First-principles data

Be12AlB6 [No. 12] / r²SCAN / density ρ: 2.16 g/cm^3 / formation energy with respect to competing phases: 97 meV per atom / cohesive energy (E_coh): 4.50 eV per atom / DOS at the Fermi level: 0.16 per eV per atom
Li4C4As [P21/m] / GGA-PBEsol / density ρ: 2.32 g/cm^3 / formation energy with respect to competing phases: 60 meV per atom / DOS at the Fermi level: 0.25 per eV per atom
wurtzite boron arsenide [No. 186] / r2SCAN+rVV10 / density ρ: 5.24 g/cm^3 / formation energy with respect to competing phases: 18 meV per atom / cohesive energy (E_coh): 4.79 eV per atom; vs measured: BAs (zincblende, F-43m): density = 5.22 g/cm³ (300 K)
ThHfV2O9 [No. 36] / r2SCAN+U / density ρ: 5.17 g/cm^3 / formation energy with respect to competing phases: 39 meV per atom
Ta2V4O9 [No. 165] / r2SCAN+U / density ρ: 7.03 g/cm^3
V3BN [No. 62] / r²SCAN / density ρ: 6.08 g/cm^3 / formation energy with respect to competing phases: 198 meV per atom / cohesive energy (E_coh): 5.82 eV per atom / DOS at the Fermi level: 0.48 per eV per atom
Ag2HgO2 [No. 14] / r2SCAN+rVV10 / density ρ: 9.01 g/cm^3 / formation energy with respect to competing phases: 79 meV per atom / cohesive energy (E_coh): 2.77 eV per atom
CaAg2Sc2V2SiO12 [No. 142] / r²SCAN / density ρ: 4.50 g/cm^3 / formation energy with respect to competing phases: 22 meV per atom / cohesive energy (E_coh): 5.93 eV per atom
iridium ditelluride [No. 164] / r2SCAN+rVV10 / density ρ: 10.17 g/cm^3 / cohesive energy (E_coh): 4.51 eV per atom / DOS at the Fermi level: 0.566 per eV per atom; vs measured: density = 10.3 g/cm³ (X-ray density)
Ga6MoO12 [No. 148] / r²SCAN / density ρ: 6.20 g/cm^3 / cohesive energy (E_coh): 4.93 eV per atom
Te8Se [No. 5] / r²SCAN / density ρ: 5.68 g/cm^3 / formation energy with respect to competing phases: 5 meV per atom / cohesive energy (E_coh): 2.30 eV per atom
Cs2Ge2Te5 [No. 15] / r2SCAN+rVV10 / density ρ: 4.62 g/cm^3 / formation energy with respect to competing phases: 19 meV per atom / cohesive energy (E_coh): 3.03 eV per atom
Ca3Mg6Ge2Si3 [No. 176] / r²SCAN / density ρ: 2.70 g/cm^3 / formation energy with respect to competing phases: 34 meV per atom / cohesive energy (E_coh): 3.16 eV per atom
Ti6Sn7O26 [No. 4] / r²SCAN / density ρ: 5.75 g/cm^3 / formation energy with respect to competing phases: 17 meV per atom / cohesive energy (E_coh): 5.72 eV per atom
Sc4TiGe2Nb2N10 [No. 164] / r²SCAN / density ρ: 5.46 g/cm^3 / formation energy with respect to competing phases: 73 meV per atom / cohesive energy (E_coh): 6.12 eV per atom / DOS at the Fermi level: 0.24 per eV per atom
Cs2Cu7Nb3Te12 [No. 44] / r²SCAN / density ρ: 5.59 g/cm^3 / formation energy with respect to competing phases: 0 meV per atom / cohesive energy (E_coh): 3.66 eV per atom
gallium tantalate [No. 30] / r²SCAN / density ρ: 8.19 g/cm^3 / formation energy with respect to competing phases: 27 meV per atom / cohesive energy (E_coh): 6.35 eV per atom
W2IrB2 [No. 71] / r2SCAN+rVV10 / density ρ: 17.19 g/cm^3 / formation energy with respect to competing phases: 58 meV per atom / cohesive energy (E_coh): 7.73 eV per atom / DOS at the Fermi level: 0.36 per eV per atom
Hf3Ge [No. 86] / r²SCAN / density ρ: 12.47 g/cm^3 / formation energy with respect to competing phases: 19 meV per atom / cohesive energy (E_coh): 6.26 eV per atom / DOS at the Fermi level: 0.76 per eV per atom
K3BaYZrSb4 [No. 1] / r²SCAN / density ρ: 3.68 g/cm^3 / formation energy with respect to competing phases: 92 meV per atom / cohesive energy (E_coh): 3.31 eV per atom
TlGeTe2 [No. 55] / r2SCAN+rVV10 / density ρ: 6.41 g/cm^3 / formation energy with respect to competing phases: 46 meV per atom / cohesive energy (E_coh): 3.01 eV per atom
GaCrTeO6 [No. 102] / r2SCAN+U / density ρ: 6.12 g/cm^3 / formation energy with respect to competing phases: 0 meV per atom
BeZrSe [No. 164] / GGA-PBEsol / density ρ: 5.38 g/cm^3 / formation energy with respect to competing phases: 324 meV per atom / DOS at the Fermi level: 0.82 per eV per atom
periclase (magnesium oxide) / r2SCAN+rVV10 / density ρ: 3.65 g/cm^3 / formation energy with respect to competing phases: -1591 meV per atom / cohesive energy (E_coh): 5.37 eV per atom; vs measured: density = 3.58 g/cm³ (periclase, 298 K), cohesive energy = 998.57 kJ/mol (298 K)
LiAg3Te [P4/nmm] / r2SCAN+rVV10 / density ρ: 7.40 g/cm^3 / formation energy with respect to competing phases: 96 meV per atom / cohesive energy (E_coh): 3.01 eV per atom / DOS at the Fermi level: 0.20 per eV per atom
Ta3B2N [No. 65] / r²SCAN / density ρ: 14.32 g/cm^3 / DOS at the Fermi level: 0.415 per eV per atom
Ba3Tm4O9 [No. 155] / HSE / density ρ: 7.86 g/cm^3 / formation energy with respect to competing phases: 3 meV per atom
Na2Pt3Sb [No. 166] / r²SCAN / density ρ: 10.99 g/cm^3 / formation energy with respect to competing phases: -5 meV per atom / DOS at the Fermi level: 0.32 per eV per atom
Si8C7 [No. 21] / r²SCAN / density ρ: 3.09 g/cm^3 / cohesive energy (E_coh): 6.26 eV per atom
SbBO4 [No. 141] / r²SCAN / density ρ: 6.05 g/cm^3 / formation energy with respect to competing phases: 91 meV per atom / cohesive energy (E_coh): 5.14 eV per atom
NF3 [P213] / r2SCAN+rVV10 / density ρ: 2.12 g/cm^3 / formation energy with respect to competing phases: 10 meV per atom / cohesive energy (E_coh): 2.43 eV per atom
AcAlS3 [No. 62] / r²SCAN / density ρ: 5.45 g/cm^3 / formation energy with respect to competing phases: 52 meV per atom / cohesive energy (E_coh): 5.08 eV per atom